Calculated properties

NbCo in Pnma
functional: DFT (PBEsol)
unit-cell edge length a: 10.10 Å
unit cell dimension b: 4.227 Å
c-axis length: 5.112 Å
density: 9.242 g/cc
mean nearest-neighbor separation: 2.474 Å

TiSn₃S₈ in R-3m, no. 166
functional: DFT (PBEsol)
E_f: -0.62 eV/atom

Nb4W2CoNi in R-3m, -1% biaxial strain in the (0001) plane
functional: r2SCAN meta-GGA
(0001) out-of-plane strain: 1.123 %

C₅H₅BO₄ in P2₁/c, no. 14
functional: vdW-DF
hole effective mass mh* harmonically averaged over directions: 2.591 m₀

Rb₂ZrClBr₅ in I4mm, no. 107
functional: SCAN+rVV10
remark: doubtful
hole effective mass mh* harmonically averaged over directions: 1.057 m₀

ordered In₀.₈Ga₀.₂P₀.₆As₀.₄ in Imm2, no. 44, +1% biaxial strain in the (001) plane
functional: PET-OMat-S (machine-learned potential)
strain energy: 1.324 meV/atom
mean in-plane normal stress in the tension-positive convention: 0.766 GPa

InGaZnO₄ in R3m, no. 160, -1.5% biaxial strain in the (11-20) plane
functional: BLYP
remark: doubtful
hole effective mass mh* harmonically averaged over directions: 1.017 m₀

Co₅Al₆ in Immm, no. 71, +0.8% uniaxial strain along [100]
functional: r2SCAN meta-GGA
volume: 12.2 A^3/atom

U₂Ru₃Al in P6₃/mmc, no. 194
functional: DFT (PBEsol)
E_f: -0.30 eV/atom

Sc₂TiC₂ in C2/m, no. 12
functional: PET-OMat-S (machine-learned potential)
volume: 14.6 A^3/atom

SnCd5SeTe5 in Cm, on the lattice of SnGe5SeTe5
functional: DFT (PBEsol)
DOS within ~0.4 eV of EF: 0.276 states/eV per atom

Ge₂H₆Zn in P2₁/c, no. 14
functional: r2SCAN-L
remark: doubtful: it includes the strain energy of another functional's geometry
E_f: 0.14 eV/atom

HfZr₂VN₄ in Cm, no. 8, +1.5% uniaxial strain along [100]
functional: PET-OMat-S (machine-learned potential)
volume: 11.3 A^3/atom

Mn₂Mo₃Pt₂Ni₃ in P4/mmm, no. 123, -2% biaxial strain in the (110) plane
functional: DFT (PBEsol)
DOS within ~0.2 eV of EF: 0.898 states/eV per atom
spin polarization near the Fermi level: -7.74 %
strain energy: 10.38 meV/atom
mean in-plane normal stress in the tension-positive convention: -6.514 GPa

hexagonal NbB₂
functional: DFT (PBEsol)
compression modulus: 302 GPa

ordered GaP₀.₅As₀.₂₅Sb₀.₂₅ in P3m1, no. 156, -1.5% biaxial strain in the (0001) plane
functional: DFT-LDA
computed bandgap: 0.00 eV